Calculated properties

DFT (r2SCAN) predicts that S_O in α-Ga₂O₃ [R-3c] (zero net charge) has a S–Ga interatomic distance (2 closest Ga neighbours) of 2.16 Å, a spring constant along the S–Ga axis for each of the 2 nearest Ga atoms of 12.3 eV/Å², a sulfur–gallium separation for the 3rd to 4th closest neighbouring gallium atoms of 2.26 Å and a radial force constant per pair for the 3rd to 4th shortest S–Ga distances of 8.1 eV/Å².